Simulation summary

| compound | symmetry | case | theory | result |
|---|---|---|---|---|
| ordered Sn0.25Si0.75 | R-3m, #166 | +3% biaxial (0001) strain at constant perpendicular cell length | DFT (r2SCAN) | mean distance to the nearest neighbour 2.455 Å; shortest distance from Si to its first shell of neighbours 2.365 Å; longest distance from Si to its first shell of neighbours 2.631 Å |
| Tl2SeSO5 | P1, #1 | using the Cs2SeSO5 cell parameters | hybrid DFT (HSE06) | mean distance to the nearest neighbour 1.830 Å; mean distance from the Tl site to its first shell of neighbours 3.187 Å |
| Rb2NaP | P6_3/mmc, #194 | +1.5% biaxial (0001) strain at constant perpendicular cell length | hybrid DFT (HSE06) | mean distance to the nearest neighbour 3.346 Å; shortest distance from Rb to its first shell of neighbours 3.589 Å; longest distance from Rb to its first shell of neighbours 3.832 Å |
| AlHfIr2 | Fm-3m, #225 | using the MgHfIr2 cell parameters | DFT (PBEsol) | mean distance to the nearest neighbour 2.737 Å; mean distance from the Al site to its 8 nearest neighbours 2.737 Å |
| WZr3Si3Ge | Pm, #6 | using the WTi3Si3Ge cell parameters | DFT (PBEsol) | mean distance to the nearest neighbour 2.585 Å; mean distance from the Zr site to its 12 nearest neighbours 2.781 Å |
| Ta2ZnAl | Amm2, #38 | +3% biaxial (001) strain at constant perpendicular cell length | DFT (r2SCAN) | mean distance to the nearest neighbour 2.654 Å; shortest distance from Ta to its first shell of neighbours 2.750 Å; longest distance from Ta to its first shell of neighbours 3.088 Å |